Q: What does mBJ give for Ge2N2O in Cmc21, No. 36?
A: The calculated minimum direct energy gap is 4.783 eV.

Task: estimate the DFT-HSE06 result for Li2RaGeSe4 in I-42m, No. 121 (under uniaxial strain of -0.8% in the [100] direction).
Answer: calculated minimum direct energy gap 2.455 eV, hole conductivity effective mass (directional harmonic mean) 0.808 mₑ, E_strain 0.219 meV per atom and uniaxial stress σ (positive in tension) -0.314 GPa

Q: What does GW (G₀W₀@PBE) give for GaAl5As6 in Pmm2 (+2.4% biaxial strain in the (001) plane)?
A: The calculated minimum direct energy gap is 1.613 eV.

Q: What does DFT-r2SCAN give for Cs2ZrI3Cl3 in Fmm2, No. 42?
A: The calculated minimum direct energy gap is 2.229 eV.

Q: What does DFT-PBEsol give for RbInI4O12 in C2, No. 5 (+1% biaxial strain in (001), no Poisson relaxation)?
A: The calculated minimum direct energy gap is 3.111 eV.

Task: estimate the DFT-HSE06 result for Ag2ZnGeS2Se2 in Fmm2, No. 42.
Answer: calculated minimum direct energy gap 1.066 eV

Task: estimate the r²SCAN0 result for GeHfO3 in R3m.
Answer: calculated minimum direct energy gap 5.749 eV

Task: estimate the N12-SX result for the barium palladium telluride BaPd2Te4 in P21/m, No. 11.
Answer: calculated minimum direct energy gap 0.983 eV

Q: What does DFT-r2SCAN give for Mg2BeS2Te in Cmc21, No. 36?
A: The calculated minimum direct energy gap is 3.676 eV.

Task: estimate the B3PW91 result for CdSbSe2I in C2/m, No. 12.
Answer: calculated minimum direct energy gap 2.136 eV

Task: estimate the HSE06+D3 result for Bi4As2Se3 in P-3m1 (+1.5% uniaxial strain along [1-100], other dimensions held).
Answer: calculated minimum direct energy gap 0.763 eV, E_strain 1.862 meV per atom and uniaxial stress σ (positive in tension) 1.457 GPa

Task: estimate the PBEsol0 result for the strontium uranium lead oxide Sr2UPbO6 in Fm-3m, No. 225.
Answer: calculated minimum direct energy gap 3.043 eV